{"formula": "the reaction HCOOH* + I* → HCOO* + HI* on Mo(111)", "xc": "harmonic transition-state theory on optB88-vdW//rev-vdW-DF2", "remark": "the same calculation in rev-vdW-DF2 missed its lab check on barriers", "log10 of the forward rate constant in s⁻¹ at 200 °C, per site at unit coverages": -1.7, "log10 of the forward rate constant in s⁻¹ at 300 °C, per site at unit coverages": 0.9, "log10 of the forward rate constant in s⁻¹ at 400 °C, per site at unit coverages": 2.6, "log10 of the site-normalized backward rate constant in s⁻¹ at unit coverages, 300 °C": 11.7}
{"formula": "the reaction Ru(Me-amd)2* → Ru(Me-amd)* + Me-amd* on Ru(0001)", "case": "Me-amd: N,N'-dimethylacetamidinate", "xc": "harmonic transition-state theory on r2SCAN+rVV10//rev-vdW-DF2", "remark": "the same calculation in rev-vdW-DF2 missed its lab check on barriers", "log10 k_fwd (s⁻¹) at 200 °C": 8.1, "log10 k_fwd (s⁻¹) at 300 °C": 9.7, "log10 k_fwd (s⁻¹) at 400 °C": 10.8, "log10 of the site-normalized backward rate constant in s⁻¹ at unit coverages, 300 °C": 7.8}